silicon carbide [No. 186], one Al atom in place of Si at a (4,4) stacking fault (quadruple Shockley type) on the (0001) plane, 4H stacking, Zhdanov indices ordered towards the Si face, total charge -1 e | HSE06 on r²SCAN geometries (VASP) (remark: not checked against measurements; uncertain by about 0.01 eV from the potential step across the fault) | segregation energy (on the site nearest the fault plane, negative if bound, from the bulk's hexagonal site, from the side of the polar fault on which the guest's energy is lower) 0.130 eV